Simulation summary

Nb3IrPt2 [P4/mmm, tetragonal], 193Ir Mössbauer resonance by r²SCAN → δIS (Ir, rel. to Ir metal) 1.18 mm/s